DFT results

[r2SCAN+rVV10 with HSE06 band edges] Al2Ge2O7(110)/CuGaS2(103) interface, lattice match 2: Ev(Al2Ge2O7) - Ev(CuGaS2) = -2.40 eV, Ec(Al2Ge2O7) - Ec(CuGaS2) = 1.07 eV
[r2SCAN+rVV10 with HSE06 band edges] P-1 Ca2V2O7(100) on R-3c Al2O3(01-12): Ev(Ca2V2O7) - Ev(Al2O3) = -0.0152 eV, Ec(Ca2V2O7) - Ec(Al2O3) = -3.70 eV
[r2SCAN+rVV10 with HSE06 band edges] P63mc MgTe(10-10) on Pmn21 Te2SO7(110): Ev(MgTe) - Ev(Te2SO7) = 2.33 eV, Ec(MgTe) - Ec(Te2SO7) = 0.618 eV
[r2SCAN+rVV10 with HSE06 band edges] Rb2Se3(010)/NaCl(100) interface: Ev(Rb2Se3) - Ev(NaCl) = 3.12 eV, Ec(Rb2Se3) - Ec(NaCl) = -2.02 eV
[r2SCAN+rVV10 with HSE06 band edges] K2S(111)/Si(100) interface, lattice match 2: Ev(K2S) - Ev(Si) = -1.96 eV, Ec(K2S) - Ec(Si) = 0.276 eV
[r2SCAN+rVV10 with HSE06 band edges] Fm-3m CaS(100) on P-3m1 Pr2O2S(0001), fit 2 (remark: 4f levels left out): Ev(CaS) - Ev(Pr2O2S) = 0.284 eV, Ec(CaS) - Ec(Pr2O2S) = -0.196 eV
[r2SCAN+rVV10 with HSE06 band edges] P213 ZrOS(110) on I4mm BaSrTi2O6(100) [perovskite (110)]: Ev(ZrOS) - Ev(BaSrTi2O6) = 1.63 eV, Ec(ZrOS) - Ec(BaSrTi2O6) = 1.81 eV
[r2SCAN+rVV10 with HSE06 band edges] BaZrO3(100)/InPS4(100) interface: Ev(BaZrO3) - Ev(InPS4) = 2.02 eV, Ec(BaZrO3) - Ec(InPS4) = 3.23 eV
[r2SCAN+rVV10 with HSE06 band edges] TeO3(01-12)/ScTaO4(010) interface: Ev(TeO3) - Ev(ScTaO4) = -1.15 eV, Ec(TeO3) - Ec(ScTaO4) = -3.79 eV
[r2SCAN+rVV10 with HSE06 band edges] AlAs(110)/MgSe(100) interface, lattice match 2: Ev(AlAs) - Ev(MgSe) = 0.994 eV, Ec(AlAs) - Ec(MgSe) = 0.437 eV
[r2SCAN+rVV10 with HSE06 band edges] AgAlS2(101)/GaAs(110) interface: Ev(AgAlS2) - Ev(GaAs) = -1.43 eV, Ec(AgAlS2) - Ec(GaAs) = 0.457 eV
[r2SCAN+rVV10 with HSE06 band edges] CuSbS2(001)/TlI(111) interface: Ev(CuSbS2) - Ev(TlI) = -0.164 eV, Ec(CuSbS2) - Ec(TlI) = -0.774 eV
[r2SCAN+rVV10 with HSE06 band edges] cubic CdSe(110)/Mg2NF(001) interface: Ev(CdSe) - Ev(Mg2NF) = 0.207 eV, Ec(CdSe) - Ec(Mg2NF) = -2.08 eV
[r2SCAN+rVV10 with HSE06 band edges] rhombohedral Al2O3(0001)/SrF2(111) interface: Ev(Al2O3) - Ev(SrF2) = 2.28 eV, Ec(Al2O3) - Ec(SrF2) = 1.40 eV
[r2SCAN+rVV10 with HSE06 band edges] Ca3BiN(100)/BaNiO3(11-20) interface: Ev(Ca3BiN) - Ev(BaNiO3) = 3.07 eV, Ec(Ca3BiN) - Ec(BaNiO3) = 0.577 eV
[r2SCAN+rVV10 with HSE06 band edges] BaI2(100)/MoO3(100) interface: Ev(BaI2) - Ev(MoO3) = 2.85 eV, Ec(BaI2) - Ec(MoO3) = 3.54 eV